DFT results

Ge-doped Si (Fd-3m, 3.12 at.% substitutional Ge, 1.5×10²¹ cm⁻³) (periodic dopants in charge state q = 0, undoped lattice parameters from r2SCAN, w/o SOC) was studied in r²SCAN (remark: not checked against measurements), where its shift of the valence band edge on doping (aligned at the host's cores) equals 0.017 eV, its spectral weight kept by the valence band edge equals 99 %, its share of the valence band edge on Ge equals 4.9 %, its shift of the conduction band edge on doping (aligned at the host's cores) equals 0.007 eV, its spectral weight kept by the conduction band edge equals 99 % and its share of the conduction band edge on Ge equals 4.0 %.
crystalline Si3Ge (P-4m2) with 2.5×10²⁰ cm⁻³ of In impurities at 2.08% Ge-site occupancy (non-SOC calculation, ordered alloy host at its undoped r2SCAN lattice constants, periodic neutral impurity array) was studied in TASK on r2SCAN geometries (remark: not checked against measurements), where its shift of the valence band edge on doping (aligned at the host's cores) equals 0.106 eV, its spectral weight kept by the valence band edge equals 82 %, its share of the valence band edge on In equals 5.1 %, its shift of the conduction band edge on doping (aligned at the host's cores) equals 0.023 eV, its spectral weight kept by the conduction band edge equals 99 % and its share of the conduction band edge on In equals 0.8 %.
Within r²SCAN, the 4H polytype of SiC (P6₃mc) in which boron occupies 1.56% of the silicon sites (7.6×10²⁰ dopants per cm³) (neutral dopants periodically arranged on hexagonal sites (4 C neighbors, symmetry 3m), undoped lattice constants from r2SCAN, SOC omitted) (remark: not checked against measurements; another form is close in energy, and other methods may prefer it) is found to have a shift of the valence band edge on doping (aligned at the host's cores) of 0.098 eV, a spectral weight kept by the valence band edge of 94 %, a share of the valence band edge on B of 1.1 %, a shift of the conduction band edge on doping (aligned at the host's cores) of 0.063 eV, a spectral weight kept by the conduction band edge of 99 % and a share of the conduction band edge on B of 0.1 %.
the 4H polytype of SiC (P6₃mc) in which gallium occupies 1.56% of the silicon sites (7.6×10²⁰ dopants per cm³) (neutral dopants periodically arranged on hexagonal sites (4 C neighbors, symmetry 3m), undoped lattice constants from r2SCAN, SOC omitted) was studied in r²SCAN (remark: not checked against measurements; another form is close in energy, and other methods may prefer it), where its shift of the valence band edge on doping (aligned at the host's cores) equals 0.097 eV, its spectral weight kept by the valence band edge equals 85 %, its share of the valence band edge on Ga equals 3.6 %, its shift of the conduction band edge on doping (aligned at the host's cores) equals 0.056 eV, its spectral weight kept by the conduction band edge equals 99 % and its share of the conduction band edge on Ga equals 0.5 %.
GaAs (F-43m) with Se on 3.12% of the As sites (6.9×10²⁰ cm⁻³) (periodic array of neutral dopants, at the undoped r2SCAN lattice, no spin-orbit coupling) was studied in TASK on r2SCAN geometries (remark: not checked against measurements), where its shift of the valence band edge on doping (aligned at the host's cores) equals -0.074 eV, its spectral weight kept by the valence band edge equals 99 %, its share of the valence band edge on Se equals 1.6 %, its shift of the conduction band edge on doping (aligned at the host's cores) equals -0.120 eV, its spectral weight kept by the conduction band edge equals 91 % and its share of the conduction band edge on Se equals 2.6 %.
Within TASK on r2SCAN geometries, 4H-SiC (P63mc) with Ge on 6.25% of the Si sites (3.0×10²¹ cm⁻³) (periodic array of neutral dopants, site beside 4 C (hexagonal), at the undoped r2SCAN lattice, site symmetry 3m, no spin-orbit coupling) (remark: not checked against measurements; another form is close in energy, and other methods may prefer it) is found to have a shift of the valence band edge on doping (aligned at the host's cores) of 0.033 eV, a spectral weight kept by the valence band edge of 97 %, a share of the valence band edge on Ge of 3.2 %, a shift of the conduction band edge on doping (aligned at the host's cores) of 0.069 eV, a spectral weight kept by the conduction band edge of 98 % and a share of the conduction band edge on Ge of 3.1 %.
Within LAK on r2SCAN geometries, In2O3 (Ia-3) with Si on 3.12% of the In sites (9.5×10²⁰ cm⁻³) (periodic array of neutral dopants, site beside 6 O, at the undoped r2SCAN lattice, site symmetry -3, no spin-orbit coupling) (remark: not checked against measurements; another form is close in energy, and other methods may prefer it) is found to have a shift of the valence band edge on doping (aligned at the host's cores) of 0.011 eV, a spectral weight kept by the valence band edge of 88 %, a share of the valence band edge on Si of 0.0 %, a shift of the conduction band edge on doping (aligned at the host's cores) of -0.075 eV, a spectral weight kept by the conduction band edge of 98 % and a share of the conduction band edge on Si of 1.1 %.
SnO2 (P42/mnm) with Nb on 3.12% of the Sn sites (8.6×10²⁰ cm⁻³) (periodic array of neutral dopants, at the undoped r2SCAN lattice, no spin-orbit coupling) was studied in r²SCAN (remark: not checked against measurements; its carriers are neither clearly free nor bound), where its shift of the valence band edge on doping (aligned at the host's cores) equals -0.020 eV, its spectral weight kept by the valence band edge equals 99 %, its share of the valence band edge on Nb equals 0.0 %, its spin splitting of the valence band edge (minority minus majority) equals -0.001 eV, its shift of the conduction band edge on doping (aligned at the host's cores) equals 0.096 eV and its spectral weight kept by the conduction band edge equals 96 %.
Within TASK on r2SCAN geometries, Si3Ge (P-4m2) with C on 12.5% of the Ge sites (1.5×10²¹ cm⁻³) (ordered alloy, periodic array of neutral dopants, at the undoped r2SCAN lattice, no spin-orbit coupling) (remark: not checked against measurements) is found to have a shift of the valence band edge on doping (aligned at the host's cores) of -0.034 eV, a spectral weight kept by the valence band edge of 91 %, a share of the valence band edge on C of 2.5 %, a shift of the conduction band edge on doping (aligned at the host's cores) of -0.018 eV, a spectral weight kept by the conduction band edge of 90 % and a share of the conduction band edge on C of 4.7 %.
Within HSE06 on r2SCAN geometries, InGaZnO4 (R3m) with Ge on 11.1% of the Ga sites (1.4×10²¹ cm⁻³) (crystal with Ga and Zn in separate layers, periodic array of neutral dopants, at the undoped r2SCAN lattice, no spin-orbit coupling) (remark: not checked against measurements) is found to have a shift of the valence band edge on doping (aligned at the host's cores) of -0.064 eV, a spectral weight kept by the valence band edge of 97 %, a share of the valence band edge on Ge of 0.1 %, a shift of the conduction band edge on doping (aligned at the host's cores) of -0.275 eV, a spectral weight kept by the conduction band edge of 99 % and a share of the conduction band edge on Ge of 3.7 %.
Within HSE06 on r2SCAN geometries, 3C-SiC (F-43m) with N on 3.12% of the C sites (1.5×10²¹ cm⁻³) (periodic array of neutral dopants, at the undoped r2SCAN lattice, no spin-orbit coupling) (remark: not checked against measurements) is found to have a shift of the valence band edge on doping (aligned at the host's cores) of -0.075 eV, a spectral weight kept by the valence band edge of 98 %, a share of the valence band edge on N of 1.1 %, a shift of the conduction band edge on doping (aligned at the host's cores) of -0.099 eV, a spectral weight kept by the conduction band edge of 99 % and a share of the conduction band edge on N of 1.4 %.
Within TASK on r2SCAN geometries, In2O3 (Ia-3) with H on 2.08% of the O sites (9.5×10²⁰ cm⁻³) (periodic array of neutral dopants, at the undoped r2SCAN lattice, no spin-orbit coupling) (remark: not checked against measurements) is found to have a shift of the valence band edge on doping (aligned at the host's cores) of -0.026 eV, a spectral weight kept by the valence band edge of 96 %, a share of the valence band edge on H of 0.0 %, a shift of the conduction band edge on doping (aligned at the host's cores) of 0.127 eV, a spectral weight kept by the conduction band edge of 95 % and a share of the conduction band edge on H of 2.0 %.
Within HSE06 on r2SCAN geometries, hexagonal ZnO (P63mc) with Br substituting for 6.25% of the O atoms (2.6×10²¹ cm⁻³) (periodic dopants in charge state q = 0, undoped lattice parameters from r2SCAN, w/o SOC) (remark: not checked against measurements) is found to have a shift of the valence band edge on doping (aligned at the host's cores) of -0.006 eV, a spectral weight kept by the valence band edge of 84 %, a share of the valence band edge on Br of 1.6 %, a shift of the conduction band edge on doping (aligned at the host's cores) of -0.259 eV, a spectral weight kept by the conduction band edge of 92 % and a share of the conduction band edge on Br of 1.7 %.
C-substituted InP (F-43m, 1.56% C occupancy on the P site, 3.1×10²⁰ cm⁻³) (periodic impurity array (q = 0), undoped r2SCAN+rVV10 latt. params., w/o SOC) was studied in r²SCAN (remark: not checked against measurements), where its shift of the valence band edge on doping (aligned at the host's cores) equals 0.026 eV, its spectral weight kept by the valence band edge equals 99 %, its share of the valence band edge on C equals 1.7 %, its shift of the conduction band edge on doping (aligned at the host's cores) equals -0.031 eV, its spectral weight kept by the conduction band edge equals 98 % and its share of the conduction band edge on C equals 1.3 %.
Within HSE06 on r2SCAN geometries, In2O3 (Ia-3) with Sc on 3.12% of the In sites (9.5×10²⁰ cm⁻³) (periodic array of neutral dopants, site beside 6 O, at the undoped r2SCAN lattice, site symmetry 2, no spin-orbit coupling) (remark: not checked against measurements; another form is close in energy, and other methods may prefer it) is found to have a shift of the valence band edge on doping (aligned at the host's cores) of -0.001 eV, a spectral weight kept by the valence band edge of 96 %, a share of the valence band edge on Sc of 0.1 %, a shift of the conduction band edge on doping (aligned at the host's cores) of 0.091 eV, a spectral weight kept by the conduction band edge of 98 % and a share of the conduction band edge on Sc of 0.6 %.
Within TASK on r2SCAN geometries, GaAs (F-43m) with Ge on 3.7% of the As sites (8.1×10²⁰ cm⁻³) (periodic array of neutral dopants, at the undoped r2SCAN lattice, no spin-orbit coupling) (remark: not checked against measurements) is found to have a shift of the valence band edge on doping (aligned at the host's cores) of 0.177 eV, a spectral weight kept by the valence band edge of 90 %, a share of the valence band edge on Ge of 9.0 %, a shift of the conduction band edge on doping (aligned at the host's cores) of 0.077 eV, a spectral weight kept by the conduction band edge of 95 % and a share of the conduction band edge on Ge of 0.6 %.
Within LAK on r2SCAN geometries, monoclinic β-Ga2O3 (C2/m) with 4.17% of the Ga atoms replaced by Nb (1.6×10²¹ cm⁻³) (ordered array of neutral impurities, 6 nearest-neighbor O, pure host's r2SCAN lattice, local symmetry Cs, spin-orbit coupling neglected) (remark: not checked against measurements; dopant states pin the Fermi level, so the carrier count is an estimate) is found to have a shift of the valence band edge on doping (aligned at the host's cores) of -0.046 eV, a spectral weight kept by the valence band edge of 98 %, a share of the valence band edge on Nb of 0.1 %, a spin splitting of the valence band edge (minority minus majority) of 0.007 eV, a shift of the conduction band edge on doping (aligned at the host's cores) of 0.142 eV and a spectral weight kept by the conduction band edge of 66 %.
Within r²SCAN, P-substituted SiGe (F-43m, 1.56% P occupancy on the Si site, 3.7×10²⁰ cm⁻³) (non-SOC calculation, ordered alloy host at its undoped r2SCAN lattice constants, periodic neutral impurity array) (remark: not checked against measurements) is found to have a shift of the valence band edge on doping (aligned at the host's cores) of -0.026 eV, a spectral weight kept by the valence band edge of 99 %, a share of the valence band edge on P of 0.6 %, a shift of the conduction band edge on doping (aligned at the host's cores) of -0.038 eV, a spectral weight kept by the conduction band edge of 97 % and a share of the conduction band edge on P of 3.3 %.
Within LAK on r2SCAN geometries, SnO2 (P42/mnm) with a substitutional tungsten concentration of 1.1×10²¹ cm⁻³ (4.17% of the tin positions) (periodic dopants in charge state q = 0, undoped lattice parameters from r2SCAN, w/o SOC) (remark: not checked against measurements; dopant states pin the Fermi level, so the carrier count is an estimate) is found to have a shift of the valence band edge on doping (aligned at the host's cores) of -0.037 eV, a spectral weight kept by the valence band edge of 99 %, a share of the valence band edge on W of 0.0 %, a spin splitting of the valence band edge (minority minus majority) of 0.000 eV, a shift of the conduction band edge on doping (aligned at the host's cores) of 0.082 eV and a spectral weight kept by the conduction band edge of 95 %.
Within HSE06 on r2SCAN geometries, Ga-substituted SiGe (F-43m, 3.12% Ga occupancy on the Ge site, 7.3×10²⁰ cm⁻³) (non-SOC calculation, ordered alloy host at its undoped r2SCAN lattice constants, periodic neutral impurity array) (remark: not checked against measurements) is found to have a shift of the valence band edge on doping (aligned at the host's cores) of 0.125 eV, a spectral weight kept by the valence band edge of 97 %, a share of the valence band edge on Ga of 3.5 %, a shift of the conduction band edge on doping (aligned at the host's cores) of 0.054 eV, a spectral weight kept by the conduction band edge of 99 % and a share of the conduction band edge on Ga of 1.0 %.
InGaZnO4 (R3m) with Ce on 11.1% of the Ga sites (1.4×10²¹ cm⁻³) (crystal with Ga and Zn in separate layers, periodic array of neutral dopants, at the undoped r2SCAN lattice, no spin-orbit coupling) was studied in LAK on r2SCAN geometries (remark: not checked against measurements; dopant states pin the Fermi level, so the carrier count is an estimate), where its shift of the valence band edge on doping (aligned at the host's cores) equals 0.005 eV, its spectral weight kept by the valence band edge equals 94 %, its share of the valence band edge on Ce equals 0.2 %, its spin splitting of the valence band edge (minority minus majority) equals 0.003 eV, its shift of the conduction band edge on doping (aligned at the host's cores) equals 0.118 eV and its spectral weight kept by the conduction band edge equals 76 %.
Within HSE06 on r2SCAN geometries, Tl-substituted InAs (F-43m, 3.12% Tl occupancy on the In site, 5.6×10²⁰ cm⁻³) (periodic impurity array (q = 0), undoped r2SCAN+rVV10 latt. params., w/o SOC) (remark: not checked against measurements) is found to have a shift of the valence band edge on doping (aligned at the host's cores) of 0.015 eV, a spectral weight kept by the valence band edge of 100 %, a share of the valence band edge on Tl of 1.0 %, a shift of the conduction band edge on doping (aligned at the host's cores) of -0.038 eV, a spectral weight kept by the conduction band edge of 99 % and a share of the conduction band edge on Tl of 2.4 %.
SiGe (F-43m) with Pb on 6.25% of the Ge sites (1.5×10²¹ cm⁻³) (ordered alloy, periodic array of neutral dopants, at the undoped r2SCAN lattice, no spin-orbit coupling) was studied in HSE06 on r2SCAN geometries (remark: not checked against measurements), where its shift of the valence band edge on doping (aligned at the host's cores) equals 0.089 eV, its spectral weight kept by the valence band edge equals 95 %, its share of the valence band edge on Pb equals 6.4 %, its shift of the conduction band edge on doping (aligned at the host's cores) equals -0.006 eV, its spectral weight kept by the conduction band edge equals 97 % and its share of the conduction band edge on Pb equals 4.9 %.
Within LAK on r2SCAN geometries, hexagonal ZnO (P63mc) with B substituting for 2.78% of the Zn atoms (1.2×10²¹ cm⁻³) (periodic dopants in charge state q = 0, undoped lattice parameters from r2SCAN, w/o SOC) (remark: not checked against measurements) is found to have a shift of the valence band edge on doping (aligned at the host's cores) of -0.042 eV, a spectral weight kept by the valence band edge of 85 %, a share of the valence band edge on B of 0.0 %, a shift of the conduction band edge on doping (aligned at the host's cores) of -0.092 eV, a spectral weight kept by the conduction band edge of 97 % and a share of the conduction band edge on B of 0.8 %.
Within r²SCAN, InGaZnO4 (R3m) with Ti on 25% of the Ga sites (3.1×10²¹ cm⁻³) (crystal with Ga and Zn in separate layers, periodic array of neutral dopants, at the undoped r2SCAN lattice, no spin-orbit coupling) (remark: not checked against measurements; dopant states pin the Fermi level, so the carrier count is an estimate) is found to have a shift of the valence band edge on doping (aligned at the host's cores) of -0.130 eV, a spectral weight kept by the valence band edge of 97 %, a share of the valence band edge on Ti of 1.0 %, a spin splitting of the valence band edge (minority minus majority) of 0.005 eV, a shift of the conduction band edge on doping (aligned at the host's cores) of 0.180 eV and a spectral weight kept by the conduction band edge of 94 %.
Within HSE06 on r2SCAN geometries, In2O3 (cubic, Ia-3) with a substitutional Ti content of 9.5×10²⁰/cm³ (3.12% of In lattice sites) (neutral impurity under periodic boundary conditions, site surrounded by 6 O, site-symmetry group 2, cell held at the undoped r2SCAN lattice, without spin-orbit coupling) (remark: not checked against measurements; another form is close in energy, and other methods may prefer it) is found to have a shift of the valence band edge on doping (aligned at the host's cores) of -0.032 eV, a spectral weight kept by the valence band edge of 93 %, a share of the valence band edge on Ti of 0.0 %, a shift of the conduction band edge on doping (aligned at the host's cores) of -0.047 eV, a spectral weight kept by the conduction band edge of 98 % and a share of the conduction band edge on Ti of 0.5 %.
P-substituted SiGe (F-43m, 3.12% P occupancy on the Si site, 7.3×10²⁰ cm⁻³) (non-SOC calculation, ordered alloy host at its undoped r2SCAN lattice constants, periodic neutral impurity array) was studied in r²SCAN (remark: not checked against measurements), where its shift of the valence band edge on doping (aligned at the host's cores) equals -0.055 eV, its spectral weight kept by the valence band edge equals 99 %, its share of the valence band edge on P equals 1.4 %, its shift of the conduction band edge on doping (aligned at the host's cores) equals -0.062 eV, its spectral weight kept by the conduction band edge equals 96 % and its share of the conduction band edge on P equals 5.0 %.
Within LAK on r2SCAN geometries, 4H-SiC (P63mc) with N on 2.08% of the C sites (1.0×10²¹ cm⁻³) (periodic array of neutral dopants, site beside 4 Si (quasi-cubic), at the undoped r2SCAN lattice, site symmetry 3m, no spin-orbit coupling) (remark: not checked against measurements; another form is close in energy, and other methods may prefer it) is found to have a shift of the valence band edge on doping (aligned at the host's cores) of -0.044 eV, a spectral weight kept by the valence band edge of 98 %, a share of the valence band edge on N of 0.6 %, a shift of the conduction band edge on doping (aligned at the host's cores) of -0.099 eV, a spectral weight kept by the conduction band edge of 99 % and a share of the conduction band edge on N of 1.9 %.
Within r²SCAN, Ta-substituted InGaZnO4 (R3m, 25% of the In sublattice, 3.1×10²¹ cm⁻³) (Ga/Zn layer-ordered crystal, periodic neutral dopants, pristine r2SCAN cell, no SOC) (remark: not checked against measurements; its carriers are neither clearly free nor bound) is found to have a shift of the valence band edge on doping (aligned at the host's cores) of 0.043 eV, a spectral weight kept by the valence band edge of 97 %, a share of the valence band edge on Ta of 0.1 %, a spin splitting of the valence band edge (minority minus majority) of 0.001 eV, a shift of the conduction band edge on doping (aligned at the host's cores) of 0.047 eV and a spectral weight kept by the conduction band edge of 93 %.
Within TASK on r2SCAN geometries, GaAs (F-43m) with 6.25% of the As atoms replaced by C (1.4×10²¹ cm⁻³) (periodic dopants in charge state q = 0, undoped lattice parameters from r2SCAN, w/o SOC) (remark: not checked against measurements) is found to have a shift of the valence band edge on doping (aligned at the host's cores) of 0.065 eV, a spectral weight kept by the valence band edge of 96 %, a share of the valence band edge on C of 3.6 %, a shift of the conduction band edge on doping (aligned at the host's cores) of -0.204 eV, a spectral weight kept by the conduction band edge of 92 % and a share of the conduction band edge on C of 5.1 %.
Within LAK on r2SCAN geometries, Ge:Te (Fd-3m, [Te] = 3.4×10²⁰ cm⁻³, 0.781% of Ge sites) (periodic charge-neutral doping, pristine r2SCAN lattice constants, SOC not included, using the L-valley conduction band edge) (remark: not checked against measurements; its carriers are neither clearly free nor bound) is found to have a shift of the valence band edge on doping (aligned at the host's cores) of -0.046 eV, a spectral weight kept by the valence band edge of 99 %, a share of the valence band edge on Te of 1.0 %, a shift of the conduction band edge on doping (aligned at the host's cores) of -0.077 eV, a spectral weight kept by the conduction band edge of 91 % and a share of the conduction band edge on Te of 2.3 %.
crystalline Si3Ge (P-4m2) with 2.5×10²⁰ cm⁻³ of B impurities at 0.694% Si-site occupancy (ordered alloy, periodic array of neutral dopants, site beside 4 Si, at the undoped r2SCAN lattice, site symmetry -42m, no spin-orbit coupling) was studied in r²SCAN (remark: not checked against measurements; another form is close in energy, and other methods may prefer it), where its shift of the valence band edge on doping (aligned at the host's cores) equals 0.033 eV, its spectral weight kept by the valence band edge equals 99 %, its share of the valence band edge on B equals 0.9 %, its shift of the conduction band edge on doping (aligned at the host's cores) equals 0.010 eV, its spectral weight kept by the conduction band edge equals 100 % and its share of the conduction band edge on B equals 0.0 %.